YPd4CuGa2 in P4/mmm, tetragonal / MS0 (remark: doubtful: it includes the strain energy of another functional's geometry) / formation energy from the elements: -0.63 eV per atom
CaMn2Sb2 in P21/m, monoclinic / DFT (PBEsol) (remark: without LO-TO splitting) / highest phonon wavenumber at q = 0 (without LO–TO splitting): 262 1/cm